compound & symmetry & system & theory & remark & result \\
\hline
tetragonal Mg$_{3}$Zr$_{4}$ & I4/mmm, tetragonal & (101) surface, 9.1 Å thick film & r2SCAN meta-GGA & - & average distance from each atom to its closest neighbor 3.002 Å; z$_{max}$ − z$_{min}$ of the slab's atomic positions 8.359 Å; minimum nearest-neighbour distance 2.917 Å \\
tetragonal PdCu$_{2}$In & P4/mmm, tetragonal & - & r2SCAN+D3(BJ)-ATM & - & DOS within ~0.4 eV of E$_{F}$ 0.347 states/eV per atom \\
monoclinic Ca$_{2}$AlBiO$_{6}$ & P2$_{1}$/c, monoclinic & (010) surface, 11.1 Å thick film & DFT-LDA & - & EA 5.57 eV \\
tetragonal ScHfCu & I4mm, tetragonal & neutral Hf interstitial, 27-atom cell, chemical potentials of the pure elements & vdW-DF3-opt2 & doubtful: it includes the strain energy of another functional's geometry & energy of formation 2.36 eV \\
triclinic Y$_{3}$GaSe$_{4}$S$_{2}$ & P1, triclinic & - & optB86b-vdW & doubtful: it includes the strain energy of another functional's geometry & ΔE$_{mix}$ vs. Cmc21 Y$_{3}$GaS$_{6}$ and Cmc21 Y$_{3}$GaSe$_{6}$ 6.214 meV/atom \\
Hf$_{3}$PtS$_{8}$ & - & freestanding sheet & HISS & - & calculated widest band gap in the vicinity of the Fermi level 2.358 eV; calculated occupied-unoccupied gap 2.358 eV \\
diamond cubic tin & - & Ca on a lattice site, substituted fraction x = 1/32 & PBEsol+SOC & doubtful: it includes the strain energy of another functional's geometry & substitution energy 0.96 eV \\
BaSeS & Cmcm & sheet, 1 layer & HSEsol & - & ionization potential 5.35 eV \\
hexagonal SrPd$_{2}$Ga & P6$_{3}$/mmc, hexagonal & - & SOGGA & - & DOS within ~0.2 eV of E$_{F}$ 0.469 states/eV per atom \\
cubic La$_{4}$PoTe$_{3}$ & Pm-3m, cubic & - & DFT (PBEsol) & - & ΔH$_{f}$ -1.51 eV/atom \\
tetragonal InAl$_{2}$P$_{2}$Sb & I-4m2, tetragonal & (100) surface, 6.2 Å thick film & DFT-LDA & doubtful: it includes the strain energy of another functional's geometry & surface energy 0.89 J/m2 \\
monoclinic NbW$_{2}$Pt$_{2}$Si$_{6}$ & Cm, monoclinic & - & HSE06 hybrid DFT & - & ΔH$_{f}$ -0.31 eV/atom \\
tetragonal YbBi$_{2}$O$_{4}$I & P4/mmm, tetragonal & neutral Bi monovacancy, 32 atoms/cell & HISS & - & DOS within ~0.4 eV of E$_{F}$ 0.545 states/eV per atom \\
trigonal Nb$_{4}$Ga$_{2}$BC & P-31m, trigonal & - & r2SCAN meta-GGA & - & volume 14.8 Å³/atom \\
D019 Mg$_{3}$Y & - & neutral antisite Mg on the Y sublattice, 24-atom host supercell, Y-rich regime & r2SCAN meta-GGA & - & energy of formation 0.93 eV \\
orthorhombic Ti$_{2}$WNi & Cmmm, orthorhombic & - & DFT (PBEsol) & - & volume 14.4 Å³/atom \\
rhombohedral Mg$_{4}$Rh$_{3}$Ni & R-3m, rhombohedral & - & DFT (PBEsol) & - & DOS within ~0.4 eV of E$_{F}$ 0.644 states/eV per atom \\
rhombohedral CaY$_{3}$Al$_{8}$ & R3m, rhombohedral & Ga-for-Al substitution (site 3 of 4), substituted fraction x = 1/32 & DFT (PBEsol) & - & DOS within ~0.4 eV of E$_{F}$ 0.540 states/eV per atom \\
hexagonal Nb$_{4}$ZnC$_{2}$P & P-6m2, hexagonal & Au-for-Zn substitution, substituted fraction x = 1/4 & SevenNet-l3i5 (machine-learned potential) & - & substitution energy 0.01 eV \\
rhombohedral Al$_{6}$C$_{3}$N$_{2}$ & R-3m, rhombohedral & Rh-for-Al substitution (next to 1 N), substituted fraction x = 1/24 & PBEsol+DMFT & - & maximum dynamically screened moment of a d shell in the paramagnetic state 0.501 μB; largest equal-time local magnetic moment of any d shell 1.254 μB \\
orthorhombic CoAg$_{4}$Al$_{3}$ & Pmm2, orthorhombic & Pd-for-Co substitution, substituted fraction x = 1/4 & BEEF-vdW & - & DOS within ~0.4 eV of E$_{F}$ 0.421 states/eV per atom \\
monoclinic cadmium sulfide & Cm, monoclinic & In-for-Cd substitution (site 6 of 6), substituted fraction x = 1/18 & optB86b-vdW & doubtful: it includes the strain energy of another functional's geometry & substitution energy 0.71 eV \\
monoclinic Hf$_{2}$VSnS$_{8}$ & P2/m, monoclinic & - & HISS & - & largest on-site spin moment 1.091 μB \\
LaPt2Ga & Pnma & Pd substituting for Pt (5-fold site), 1 in 16 & HSE06 hybrid DFT & - & DOS within ~0.4 eV of E$_{F}$ 0.412 states/eV per atom \\